Crystal  Space group  Method  Cell volume per atom [Å3/atom]
Mg2Rh5AlB2  P4/mbm  DFT-r2SCAN  12.6
MgTi$_{4}$N$_{5}$  Immm  DFT-r2SCAN  9.5
Y$_{12}$Mn$_{5}$C$_{15}$  P$\bar{6}$2m  DFT-r2SCAN  15.1
CaEuAgSi$_{3}$  Fmmm  DFT-r2SCAN  21.8
AgHf2(PO4)3  R-3c  DFT-r2SCAN  14.2
CdGa$_{2}$SnAs$_{4}$  I$\bar{4}$  DFT-r2SCAN  25.4
BiSc4Te3  P-3m1  r2SCAN+rVV10  25.6
ZnSc$_{2}$Se$_{4}$ spinel  -  DFT-r2SCAN  23.8